DFT results

We ran r²SCAN+rVV10 on Mo(CO)6 adsorbed on a full inhibitor layer of bis(dimethylamino)dimethylsilane (bound by SiMe2(NMe2)2 → SiC4H12N* + C2H6N*; 1.1 per nm²) on bare TiN(100) (1.78 nm² cell) and found that its shortest distance from the molecule's O to the surface's Ti is 2.24 Å, its height of the precursor's Mo above the undisturbed layer's top heavy atom is 1.4 Å and its net Bader charge of the adsorbed molecule is -0.56 e.